{"formula": "SnBa2Te3(11-20) slab", "sg": "P-3m1", "case": "slab thickness = 9.5 Å", "xc": "DFT-HSE06", "calculated Eg^dir [eV]": 2.054}
{"formula": "PbMgSe2", "sg": "R3m", "xc": "r2SCAN+rVV10", "volume per atom [Å^3/atom]": 25}
{"formula": "In2BiSbO8", "sg": "Immm", "xc": "SevenNet-0 (machine-learned potential)", "volume per atom [Å^3/atom]": 13}
{"formula": "Pt2Ni8Ga", "sg": "C2/m", "case": "(100) surface, 12.3 Å film", "xc": "DFT-PBEsol", "specific surface energy [J/m^2]": 2.7}
{"formula": "Al4Fe8U", "sg": "I4/mmm", "case": "cobalt on the iron site (Co(Fe)) (site 2 of 2), with 12.5% cobalt", "xc": "DFT-PBEsol", "remark": "doubtful: differences from other cells or methods may come from unequal k-meshes, smearings or other settings", "net spin magnetisation per cell [μ_B]": 9.994}
{"formula": "RhNb14Ta", "sg": "P4/mmm", "case": "neutral antisite rhodium on the niobium sublattice (Rh(Nb)) (site 5 of 5), 32-atom supercell, referenced to the pure elements", "xc": "r2SCAN+SOC", "remark": "doubtful: it includes the strain energy of another functional's geometry", "formation energy E_f [eV]": -0.9}
{"formula": "Pd2BiTe3", "sg": "P-3m1", "case": "P substituting for Te, 1 in 18", "xc": "AM05", "mean density of states in a window of roughly ±0.4 eV centred on EF [states/eV per atom]": 0.487}
{"formula": "Co2RhIrZr4", "sg": "Amm2", "xc": "DFT-HSE06", "ΔHf [eV atom⁻¹]": -0.5}
{"formula": "Al5Rh4Ta(110) slab", "sg": "P4/mmm", "case": "slab thickness = 4.2 Å", "xc": "DFT-r2SCAN", "mean distance to the closest neighbouring atom [Å]": 2.527, "separation of the film's two opposite outermost atomic planes [Å]": 2.126, "closest atom–atom distance [Å]": 2.481}
{"formula": "Pt2Ta(001) slab", "sg": "I4/mmm", "case": "slab thickness = 8.4 Å", "xc": "DFT-r2SCAN", "calculated electronic band gap [eV]": 0.0}
{"formula": "PbB4O7 (lead tetraborate)", "sg": "Pmn2_1", "case": "phosphorus on the oxygen site (P(O)) (site 1 of 4), substitution level 1/28", "xc": "DFT (LDA)", "net spin magnetisation per cell [μ_B]": 1}
{"formula": "Cu3SrSi2(10-10) slab", "sg": "P6_3/mmc", "case": "slab thickness = 7.0 Å", "xc": "DFT-PBEsol", "mean density of states in a window of roughly ±0.2 eV centred on EF [states/eV per atom]": 0.471}